Simulation summary

PBEsol gives neutral V_Si (next to 3 Co, 1 Ni and 6 Si) in NiCo₂TiSi₅ [No. 44] (calculated in a cell of 36 atoms) a mean outward shift of the defect site's first shell of neighbours of -0.015 Å and a largest shift of a host atom of 0.166 Å. PBE gives a neutral Fe-on-Ni antisite in FeNiP [P-62m] (27-atom cell) a mean outward shift of the defect site's first shell of neighbours of -0.030 Å and a largest shift of a host atom of 0.042 Å. r2SCAN+D3(BJ) predicts that neutral V_Bi (site 2 of 2) in Bi₂Sb₄Te₉ [No. 1] (calculated in a cell of 30 atoms) has a mean outward shift of the defect site's first shell of neighbours of 0.043 Å and a largest shift of a host atom of 0.555 Å. PBE predicts that neutral V_Fe in FeNi [No. 166] (calculated in a cell of 32 atoms) has a mean outward shift of the defect site's first shell of neighbours of -0.036 Å and a largest shift of a host atom of 0.044 Å. PBE predicts that a neutral Cl vacancy in rock-salt LiCl [Fm-3m] (54-atom cell) has a mean outward shift of the defect site's first shell of neighbours of -0.025 Å and a largest shift of a host atom of 0.025 Å. PBE gives neutral V_Hg in ordered Cd₀.₅Hg₀.₅Te [No. 115] (calculated in a cell of 32 atoms) a mean outward shift of the defect site's first shell of neighbours of -0.246 Å and a largest shift of a host atom of 0.247 Å. PBE gives neutral Vac_Al in A15 AlV₃ (calculated in a cell of 32 atoms) a mean outward shift of the defect site's first shell of neighbours of -0.002 Å and a largest shift of a host atom of 0.035 Å. rev-vdW-DF2 predicts that neutral W_Nb in WNbSe₄ [No. 187] (calculated in a cell of 24 atoms) has a mean outward shift of the defect site's first shell of neighbours of -0.040 Å and a largest shift of a host atom of 0.081 Å. r2SCAN predicts that a neutral B-on-Re antisite in hexagonal ReB2 [P63/mmc] (54-atom cell) has a mean outward shift of the defect site's first shell of neighbours of 0.015 Å and a largest shift of a host atom of 0.087 Å. PBEsol predicts that neutral V_Ga in ordered In₀.₅Ga₀.₅N [No. 115] (-0.5% biaxial strain in the (001) plane of the ordered structure, 32-atom supercell) has a mean outward shift of the defect site's first shell of neighbours of 0.319 Å and a largest shift of a host atom of 0.321 Å. LDA predicts that a neutral Al vacancy in GaAl3N4 [P-43m] (32-atom cell) has a mean outward shift of the defect site's first shell of neighbours of 0.208 Å and a largest shift of a host atom of 0.208 Å. PBEsol predicts that a neutral Cr vacancy in spinel CdCr2Se4 [Fd-3m] (28-atom cell) has a mean outward shift of the defect site's first shell of neighbours of 0.074 Å and a largest shift of a host atom of 0.095 Å. r2SCAN predicts that neutral V_Sb (site 3 of 6) in Al₂In₂AsSb₃ [No. 6] (calculated in a cell of 32 atoms) has a mean outward shift of the defect site's first shell of neighbours of -0.206 Å and a largest shift of a host atom of 1.097 Å. PBE gives neutral V_Mg (site 1 of 3) in ZnCdMg₆O₈ [No. 123] (calculated in a cell of 32 atoms) a mean outward shift of the defect site's first shell of neighbours of 0.161 Å and a largest shift of a host atom of 0.219 Å. r2SCAN predicts that neutral V_Al in cubic Laves phase Al₂Y (calculated in a cell of 48 atoms) has a mean outward shift of the defect site's first shell of neighbours of -0.004 Å and a largest shift of a host atom of 0.031 Å. PBE gives neutral Ga_P in zinc-blende GaP [No. 216] (calculated in a cell of 32 atoms) a mean outward shift of the defect site's first shell of neighbours of 0.070 Å and a largest shift of a host atom of 0.070 Å. PBE gives neutral V_Ge in ordered TiSi₀.₅Ge₀.₅ [No. 47] (calculated in a cell of 32 atoms) a mean outward shift of the defect site's first shell of neighbours of -0.042 Å and a largest shift of a host atom of 0.096 Å. PBE+D3(BJ) gives neutral Sb_Se (6-fold site) in Sb₂Se₂Te [No. 160] (biaxially strained by +3% in the (0001) plane, cell of 35 atoms) a mean outward shift of the defect site's first shell of neighbours of 0.030 Å and a largest shift of a host atom of 0.144 Å. PBEsol gives a neutral Zn vacancy (site 1 of 2) in MgCd2Zn2Te5 [Cm] (30-atom cell) a mean outward shift of the defect site's first shell of neighbours of -0.104 Å and a largest shift of a host atom of 0.289 Å. r2SCAN gives neutral Cu_Te in GaInCu₂Te₄ [No. 82] (calculated in a cell of 32 atoms) a mean outward shift of the defect site's first shell of neighbours of -0.152 Å and a largest shift of a host atom of 0.581 Å. PBE predicts that a neutral Pb vacancy (next to 5 S and 1 Se) in Pb5S4Se [C2/m] (30-atom cell) has a mean outward shift of the defect site's first shell of neighbours of 0.148 Å and a largest shift of a host atom of 0.212 Å. r2SCAN predicts that neutral V_S in ordered Zn₀.₂₅Cd₀.₇₅S [No. 215] (calculated in a cell of 32 atoms) has a mean outward shift of the defect site's first shell of neighbours of -0.253 Å and a largest shift of a host atom of 0.582 Å. PBE+D3(BJ) gives neutral V_O (next to 3 W) in WNbO₄ [No. 187] (calculated in a cell of 24 atoms) a mean outward shift of the defect site's first shell of neighbours of -0.014 Å and a largest shift of a host atom of 0.042 Å. LDA gives neutral V_Zn in ordered Mg₀.₇₅Zn₀.₂₅O [No. 166] (calculated in a cell of 32 atoms) a mean outward shift of the defect site's first shell of neighbours of 0.076 Å and a largest shift of a host atom of 0.097 Å.